DFT results

With r2SCAN, we obtain for Fe₂RhSi (P4mm, #99) an unscreened free-carrier plasma energy ħω_p of 4.25 eV, a smallest eigenvalue of the unscreened plasma frequency tensor of 3.68 eV, a lowest bulk plasmon energy of 20.15 eV, a quasi-static Q_LSPR (−ε_1/ε_2) at 633 nm of 0.11, a solar absorptance α_s (opaque) of 42 % and a luminous transmittance of a 10 nm thick film of 23 %.
Calculations on K₆WP₄ (P6₃mc, #186) with r2SCAN+rVV10 shifted to the HSE06 gap yield a calculated absorption onset energy minus bandgap of 0.17 eV, a direct optical absorption onset E_onset at 10 μm⁻¹ of 2.27 eV, an α at 589 nm (direct transitions only) of 7.2 per μm and a η_max of an ideal 0.5 μm thick solar cell (direct transitions only) of 24.4 %.
With r2SCAN, we obtain for Pu₅Ir₃ (I4/mcm, #140) a product of resistivity and electron mean free path along the least favourable axis of 40.5 ×10⁻¹⁶ Ω m².
Calculations on Ni₂Pt (Immm, #71) with r2SCAN yield a density of states at the Fermi energy including spin-orbit interaction of 1.13 per eV per atom and an E_coh (SOC) of 4.85 eV/atom.
Calculations on Ba₂FeO₄ (I4/mmm, #139) with r2SCAN+U yield an interband contribution to ε_2 at 0.5 eV of 3.8, an interband contribution to ε_2 at 0.75 eV of 3.3, an interband contribution to ε_2 at 1 eV of 0.90, an interband contribution to ε_2 at 1.25 eV of 0.56, an interband contribution to ε_2 at 1.5 eV of 0.69 and an interband contribution to ε_2 at 2 eV of 2.4.
With r2SCAN, we obtain for CuTi₄Se₈ (F4̄3m, #216) a formation energy from the elements of -1.19 eV/atom.
With HSE06, we obtain for AgPd₃O₆ (Cmmm, #65) a calculated energy gap for one spin direction of 1.01 eV.
With r2SCAN, we obtain for Ca2AuP (P21/m) an electron effective mass m_e* at 4° from the (001) normal of 0.14 mₑ, an effective mass of electrons at an angle of 4° to the crystallographic a axis of 0.88 mₑ and an electron effective mass along [010] of 1.1 mₑ.
Calculations on SrCo₂Ga₂ (Fddd, #70) with r2SCAN + SOC yield an orbital moment of Co for a-axis magnetisation of 0.048 μ_B and an orbital magnetic moment of cobalt with spins along the b axis of 0.059 μ_B.
With r2SCAN shifted to the HSE06 gap, we obtain for CdZnO₂ (Cm, #8) a calculated absorption onset energy minus bandgap of 0.27 eV, a direct optical absorption onset E_onset at 10 μm⁻¹ of 2.36 eV, an α at 589 nm (direct transitions only) of 8.0 per μm and a η_max of an ideal 0.5 μm thick solar cell (direct transitions only) of 24.7 %.
Calculations on Cs₂KFeOF₅ (I4mm, #107) with r2SCAN+U yield a formation energy from the elements of -2.63 eV/atom.
Calculations on Ba₃ZnSi₃ (Imm2, #44) with r2SCAN yield a 5p-projected electron count per Ba site in the occupied bands of 6.0, a centre of gravity of the occupied Ba 5p states with respect to the Fermi energy of -13.97 eV, a 3d-projected electron count per Zn site in the occupied bands of 10, a centre of gravity of the occupied Zn 3d states with respect to the Fermi energy of -7.45 eV, a 3p-projected electron count per Si site in the occupied bands of 3.8 and a centre of gravity of the occupied Si 3p states with respect to the Fermi energy of -2.08 eV.